Calculated properties

| formula | space group | case | theory | remark | DOS within ~0.4 eV of E_F [states/eV per atom] |
|---|---|---|---|---|---|
| Zr2C | No. 164 | Ti(Zr) defect, 5.56% Ti | PBEsol | - | 0.834 |
| HfPtAl | P-62m | - | HISS+SOC | doubtful: the cells may differ in a second way, such as a distortion that only some of them made, so their differences needn't come from the stated change | 0.197 |
| Hf2PdAg3 | P4mm | neutral Ag vacancy (next to 4 Ag, 5 Hf and 1 Pd), 24-atom cell | optPBE-vdW | - | 0.485 |
| Nb2Hf2CN3 | No. 123 | Mo(Hf) defect (next to 6 N), 1 in 8 | r2SCAN | - | 0.339 |
| RhRu3 | No. 194 | Pt(Ru) defect, 1 in 18 | r2SCAN | - | 0.928 |
| AlV2Ti2N3 | No. 194 | S(N) defect (next to 6 Ti), 5.56% S | HSE06 | doubtful: the cell isn't fully relaxed | 0.379 |
| In2Al2BN2As3 | No. 6 | - | TM | - | 0.157 |
| CuCa2O3 | No. 71 | F(O) defect (next to 2 Cu), 1 in 15 | MS1 | doubtful: the average over energy may be far from the value at the Fermi level itself, and can even change the other way | 0.150 |